DFT results

We ran r2SCAN, with a core hole on Co2GeMn2Ni2Sn (space group P-4m2) (element: Ni) and found that its mean Ni 2p3/2 binding energy with a core hole is 852.94 eV and its range of the Ni 2p3/2 binding energies over the sites is 0.00 eV.